Simulation summary

| Formula | Symmetry | System | Theory | Remark | Result |
|---|---|---|---|---|---|
| Cu(C2H5) adsorbed on Al/Cu-terminated η2-CuAl(001) (axes b < c < a) | - | - | RPBE//rev-vdW-DF2 | the same calculation in rev-vdW-DF2 missed its lab check | energy of formation from Cu(s), CH₄(g) and H₂(g) 1.67 eV |
| MoO₂Br₂ adsorbate on a tetragonal MoSi₂(112) slab with Si termination and a pre-existing Si adlayer of 16.9 atoms/nm² | - | slab cell with a surface area of 1.24 nm² | rev-vdW-DF2 | the surface itself rearranges; the layer rearranges into a lower form than its reference; the layer has a lower arrangement that the search missed | q_ads (Bader) -1.27 e; work function change upon adsorption, ΔΦ 0.77 eV; wavenumber of the stiffest harmonic adsorbate mode 998 1/cm |
| amorphous In-Ga-Zn oxide (In:Ga:Zn = 10:1:1) | - | O atom (neighbours In at 2.16 Å (which has 5 O), In at 2.30 Å (6 O), In at 2.30 Å (4 O), In at 2.40 Å (5 O), In at 2.48 Å (5 O); 2.68 Å from the defect) at an O vacancy holding one H (charge 0; as H on metal; the missing O was bonded to 2 In and 1 Ga; nearest metals Ga at 2.1 Å, In at 2.4 Å, In at 2.8 Å, In at 3.2 Å and In at 3.5 Å) | LAK on r2SCAN geometries | a learned potential made the glass; it may ionize in a larger cell; this form is never the stable one in HSE06 | s contribution to the local spin moment in the PAW sphere 0.006 electrons; p-orbital spin population in the atom's PAW sphere 0.046 electrons |
| β-Ga2O3 | C2/m | Re on Ga's site, charge +3, spin 1/2, on the Ga site with 6 O at a mean 2.00 Å, about Cs symmetry, nucleus: O with 3 Ga at 1.94 to 2.15 Å and 1 Re at 2.02 Å, 2.02 Å from the atom with the most spin, mean of 2 alike | r2SCAN on HSE06 geometries | in a test radical the isotropic part was over 25% off the all-electron value | isotropic ¹⁷O hyperfine constant A_iso -6.14 MHz; anisotropic ¹⁷O hyperfine coupling constant b (A∥ = a + 2b) -5.82 MHz |
| gas-phase reaction CH3CH2NCH2 → C2H4 + CH2NH | - | - | PBE0-D3(BJ) | not checked against measurements | ΔH_298K of reaction 107.1 kJ mol⁻¹; entropy of reaction at 298 K and 1 bar 149 J/(mol K) |
| α-cristobalite SiO2(101) with 4.9 OCH3 per nm² | - | N atom (in C2H6N; bonded to 2 C, and to C of the surface) of reacted SiMe3(NMe2) (split into C3H9Si (on O) and C3H9N (with CH3 from the slab, with no bond to the surface)), coverage 0.61 per nm² | HSE06 ΔSCF on r2SCAN+rVV10 geometries | its lab check passed, but had no case like this; other products may be lower | N 1s BE (vs. E_vac of the adsorbate-free surface, one-point calibration to experiment) 403.93 eV |
| amorphous indium gallium zinc oxide with an atomic ratio of In:Ga:Zn = 2:1:3 | - | O atom (neighbours Zn at 1.91 Å (which has 4 O), In at 2.06 Å (5 O), In at 2.14 Å (4 O); 3.15 Å from the defect) at an O vacancy (charge 0; the missing O was bonded to 1 In and 3 Zn; nearest metals In at 1.4 Å, Zn at 1.9 Å, Zn at 2.0 Å, Zn at 2.2 Å and Zn at 3.2 Å), 1 eV broadening, energies calibrated against the measured ZnO peak | r2SCAN with half a core hole | such values missed their lab check; a learned potential made the glass | O K-edge XANES onset energy at σ = 0.25 Mb 531.14 eV; O K-edge XAS centroid (528–548 eV) 538.34 eV; photon energy of the 1st of 5 absorption maxima at the oxygen K edge 532.9 eV; hν at the 2nd of 5 O K-edge absorption maxima 534.2 eV; O K-edge photoabsorption peak location (no. 3 of 5) 536.5 eV; O K-edge XAS peak position (4th of 5 peaks) 540.3 eV |
| wet-etch step in which aqueous HF₂⁻ breaks the Ge-Si bond of the SiGe cluster model GeH₂(SiH₃)-SiH₃ | - | no-adduct direct mechanism, +1 explicit H2O, 1 M etchant | ωB97M-V/SMD//B3LYP-D4 | this method missed its lab check; with so few waters the separated reactants lie too high, so the etchant seems too reactive | ΔGRC relative to isolated reactants (T = 25 °C) 31.2 kJ mol⁻¹; Gibbs energy of the transition state relative to the separated reactants (Si-F forms, Ge-F forms, Ge-Si breaks and H transfer, 25 °C) 154.4 kJ/mol; product-complex free energy at 25 °C, referenced to the free reactants 19.1 kJ mol⁻¹ |
| hydroxylated m-HfO₂(1̄11) surface (OH coverage: 2.3 nm⁻² terminal, 2.3 nm⁻² bridging) | - | band of the Mo-O stretch of O bonded to Hf and Mo (one mode per cell) at the reacting site after the step O-MoF5* + H2O → O-MoF4(OH)* + HF (earlier: MoF6 binds at O-H and loses F as HF), 1.3 nm² per periodic cell | DFT-PBEsol | not checked against measurements; other bonds also changed, which the equation doesn't show; the product may have lower forms; rough, from few k-points | integrated IR absorption intensity per cell, summed over both in-plane polarisations 400 km/mol |
| the reaction HN(CH3)2* → N(CH3)2* + H* on Al-terminated γ-TiAl(110) precovered with 17.5 Al per nm² | - | 1.37 nm² cell | optB88-vdW//rev-vdW-DF2 | not checked against measurements | ΔEr (each adsorbed species calculated separately) -0.44 eV |
| adsorbed rhenium cluster of 2 atoms on clean TaC(100) | - | without surface reaction | RPBE | the same calculation in r2SCAN+rVV10 missed its lab check | energy of the heaped or upright form relative to the flat-lying form 2.91 eV |
| Pt adatom on Zr(0001) | - | - | DFT-PBEsol | the same calculation in r2SCAN+rVV10 missed its lab check on metal adatoms | adsorption energy relative to the free atom (negative = bound) -7.866 eV |
| first TS of the aqueous Ti(OH)₂F-OTi(OH)₃ + HCl reaction (Ti-O bond breaking, cluster model of TiO₂) | - | 3 further explicit waters, etchant at 1 mol/L, its parts already together, a path on which the metal first binds the new group; at this point: Ti-Cl forms | ωB97M-V/SMD//B3LYP-D4 | - | Ti-O Wiberg bond order (bond to the leaving group) 0.63; Wiberg bond order (WBO) of the forming titanium–chlorine bond 0.10 |
| 4H-carborundum | P6₃mc, hexagonal | interstitial N neighboring P incorporated on the Si sublattice, 4H polytype, +1 charge state, C1 symmetry | PBEsol at r2SCAN's lattice | - | N-C bond distance at the defect site 1.361 angstrom; average P–C bond length over 3 bonds to the defect P 1.775 angstrom |
| isolated Mn atom on suspended defect-free graphene, strained 2% biaxially in tension | - | - | HSE06+rVV10 on r2SCAN+rVV10 geometries | not checked against measurements; assumes that the spin changes freely | permeation barrier across the sheet, referenced to the landing site 8.31 eV |
| (0001) surface of ruthenium with every fcc hollow occupied by one hydrogen atom | - | N atom (in C12H33HfN4, which has no bond to the surface; bonded to 2 C and Hf; one of 3 alike) of reacted Hf(NEtMe)4 (turned into C12H33HfN4 (with H from the slab, with no bond to the surface)), areal coverage of 0.63 per square nanometer | PBEsol ΔSCF on r2SCAN+rVV10 geometries | its lab check passed, but had no case like this; other products may be lower; the hole is probably overscreened in this small cell | EB(N 1s) (EF = 0, calibrated to one experimental line) 399.01 eV |